Crystal & Symmetry & System & Theory & Remark & E_form [eV atom⁻¹] \\
\hline
CoAsS (cobalt arsenide sulfide) & Pca2_1 & - & MACE-MPA-0 (machine-learned potential) & - & -0.44 \\
Co2Ni2Cu3 & R3m & - & PET-OMat-S (machine-learned potential) & - & 0.04 \\
Ca2YAgSe4 & P2/m & - & PBEsol & - & -1.58 \\
TiSnS3Se & Cm & 2D slab, number of layers: 1 & GAM & doubtful: it includes the strain energy of another functional's geometry & -0.43 \\
RbVN2 & I-42d & - & vdW-DF-cx & - & -1.15 \\
La2YLuO6 & R3 & - & SCAN & doubtful: it includes the strain energy of another functional's geometry & -3.81 \\
In2CuAu3Sn3 & P3m1 & - & r2SCAN+SOC & doubtful: it includes the strain energy of another functional's geometry & -0.13 \\
CoPtCu4Al & Pm & - & LDA & doubtful: it includes the strain energy of another functional's geometry & -0.05 \\
Ga5AlP4As2 & Pm & - & HSE06 & - & -0.52 \\
BaFeCuGa5 & C2/m & - & HSE06 & doubtful & -0.24 \\
Ca2MgS3 & Immm & - & r2SCAN+D3(BJ) & - & -2.27 \\
TiAg4Al & Cmmm & - & r²SCAN & - & -0.02 \\
RbLi2F3 & Immm & - & LDA & doubtful: it includes the strain energy of another functional's geometry & -3.01 \\
Ta2NbVO10 & Pm & - & HSE06 & - & -2.68 \\
LuSc3C3 & Cc & - & HSE06 & - & -0.58 \\
Y6NiSi2 & P-62m & - & LAK & doubtful: it includes the strain energy of another functional's geometry & -0.39 \\